First-principles data

optB86b-vdW run on Pb2ZrTiO6 in R3m, Au substituting for Pb (site 2 of 2), 1 in 8 (remark: doubtful: it includes the strain energy of another functional's geometry) finished: ΔE_sub = 4.26 eV
PET-OMat-S+D3(BJ) (machine-learned potential) run on Ga2Al2AsSb3 in Pm, no. 6, Te_As center (next to 1 Al and 3 Ga), 1 of 4 replaced finished: ΔE_sub = 0.25 eV
DFT-r2SCAN run on CoSn2 in I4/mcm, no. 140, Zn_Co center, 1 of 8 replaced finished: ΔE_sub = 0.42 eV
DFT-PBEsol run on GaAl7P3As5 in Pm, Cd substituting for Al (site 6 of 7), 1 in 14 finished: ΔE_sub = 1.59 eV
DFT-PBEsol run on L12 VPt3, Zn_Pt center, 1 of 24 replaced finished: ΔE_sub = 0.07 eV
DFT-r2SCAN run on Sc2S3 in Fddd, no. 70, Cu_Sc center (site 2 of 2), 1 of 16 replaced finished: ΔE_sub = 6.76 eV
DFT-r2SCAN run on Cu2Al3 in P-3m1, no. 164, vanadium on the Al site (11-fold site), 1 of 18 replaced (remark: doubtful) finished: ΔE_sub = 0.54 eV
DFT-r2SCAN run on Ir3Pt in P4/mmm, no. 123, Pd_Pt center, 1 of 8 replaced finished: ΔE_sub = 0.11 eV